Simulation summary

At the PET-MAD-S 1.6 (machine-learned potential) level, Hf2ZrAg (P4/mmm) shows a stiffness matrix element C44 of 76.40 GPa, a ν_VRH of 0.314, a polycrystalline P-wave velocity of 3.779 km/s, a vt (polycrystal) of 1.967 km/s and a Debye characteristic temperature from elastic data of 236.9 K.

According to DFT-LDA, Au2 Ni1 Zn1 (Pmmm) has a calculated band gap of 0.00 eV.

At the HSE06 hybrid DFT level, Zn2Y2Cu2As3P (Cm) (+2% biaxial strain in the (001) plane) shows a volume of 19.7 Å^3/atom.

According to r2SCAN meta-GGA, Ag1 In1 Te5 Zn3 (P1) has a harmonic average of the effective mass of holes over crystal directions of 0.263 m_0, a G_Hill of 19.72 GPa, a VRH-averaged elastic modulus E of 51.72 GPa, a ν_VRH of 0.311 and a polycrystalline P-wave velocity of 3.548 km/s.

At the r²SCAN+rVV10 level, Ge2 La1 Si3 (Imm2) shows a volume of 19.5 Å^3/atom.

At the DFT (PBEsol) level, Ag3 Co3 S5 Se1 (Cm) shows a G_Hill of 31.04 GPa, a VRH-averaged elastic modulus E of 84.69 GPa, a highest Γ-point phonon frequency of the simulation cell of 410.9 cm^-1, a ν_VRH of 0.364, a polycrystalline P-wave velocity of 4.913 km/s and a vt (polycrystal) of 2.269 km/s.

According to HSE06 hybrid DFT, C1 Mo2 (P-3m1) has a calculated band gap of 0.00 eV. In experiments on C1 Mo2 (hexagonal, L'3 type, P63/mmc), the band gap is 0 eV (a metal, no gap).

According to DFT (PBEsol), Co2 Cu1 Hf3 (P4/mmm) has a bulk modulus B of 166 GPa.

At the SCAN+rVV10 level, Ba1 F6 W1 (P312) shows a formation energy from the elements of -3.00 eV per atom.

According to TPSSh, orthorhombic FeSe2 (at 4 GPa) has a calculated band gap of 1.37 eV. In experiments on FeSe2 (orthorhombic, Pnnm) at ambient pressure, the band gap is 1.0 eV.

At the MACE-MPA-0 (machine-learned potential) level, L10 CoPt (P4/mmm) (+1.2% uniaxial strain along [110]) shows a strain-induced change in total energy of 1.275 meV per atom and a uniaxial normal stress (compression negative) of 2.550 GPa.

According to PBEsol+DMFT, Cu2 O3 Pb1 (P2/m) has a largest long-lived d-shell local moment in the paramagnetic state of 0.785 μ_B and an instantaneous d-shell moment (maximum over sites) of 0.920 μ_B.